First-principles data

[r²SCAN on HSE06 geometries] β-Si3N4 (P63/m), interstitial O, charge +1, spin 1/2, about C1 symmetry, nucleus: N with 1 O at 1.30 Å and 2 Si at 1.80 Å, with the most spin: quadrupole coupling eQVzz/h of ¹⁴N = 4.63 MHz, net spin on the atom (in its Voronoi cell) = 0.539 electrons
[transition-state theory on rev-vdW-DF2//r²SCAN+rVV10] amorphous SiO2 with 4.1 OH per nm², tricarbonyl(cycloheptatriene)molybdenum adsorbed on a full inhibitor layer of (dimethylamino)trimethylsilane (bound by SiMe3(NMe2) + H* → SiC3H9* + C2H7N; 2.8 per nm²), less one molecule per cell,, 1.45 nm² cell (remark: not checked against measurements; one patch of a glass that a learned potential made; the slab has a lower form; with estimated vibrations): Arrhenius activation energy of molecular desorption (250 °C) = 0.58 eV, log10 of the rate constant of molecular desorption in s⁻¹ (150 °C) = 11.0, log10 of the rate constant of molecular desorption in s⁻¹ (250 °C) = 12.4